Simulation summary

Compound & Symmetry & Case & Method & Result \\
\hline
CrTiZrN3 & I4mm & (110) surface, 4.3 Å film & DFT (PBEsol) & electronic density of states near the Fermi level (within about 0.2 eV) 0.425 states/eV per atom; spin polarization near EF -12.79 %; maximum site-projected spin moment 1.510 Bohr magnetons \\
PdCoLaP2 & P4/nmm & - & TM & electronic density of states near the Fermi level (within about 0.2 eV) 0.414 states/eV per atom \\